Formula & Symmetry & System & Theory & Remark & Lowest thermodynamically stable charge state [e] \\
\hline
Mg3CdTe4 & P-43m & interstitial Si, an ordered alloy & HSE06 & a lower state may be missing; a charge may not be stable; a further charge may be stable; this method missed its lab check & -2 \\
tetragonal GaAlSb$_2$ & P$\bar{4}$m2 & Cu-for-Ga substitution (Cu$_\text{Ga}$), an ordered alloy & r²SCAN+rVV10 with HSE06 band edges & this method missed its lab check & -2 \\